Computed values

We ran PBEsol on a (100) film of FeCo2Pt (about 7 Å thick) and found that its density of states N(E) averaged over approximately EF ± 0.2 eV is 1.090 states/eV per atom, its spin polarization near the Fermi level is -60.78 % and its largest atomic spin magnetic moment is 2.993 Bohr magnetons.

We ran r²SCAN+rVV10+SOC on a neutral Cu interstitial in PbCdSn2Se4 in P-1 (32-atom cell, from the pure elements) (remark: doubtful: it includes the strain energy of another functional's geometry) and found that its ΔEf is 1.26 eV.

We ran PBEsol on Au_Ag (next to 8 Ag and 4 Sn) in Ag₅Sn₂ in P1̄ (1 in every 20 substituted) and found that its substitution energy E_sub is -0.16 eV.

When the PdBiAs (001) surface in P2₁3 (6.3 Å thick film) is calculated with r²SCAN+SOC (remark: doubtful), the density of states N(E) averaged over approximately EF ± 0.2 eV is 0.458 states/eV per atom.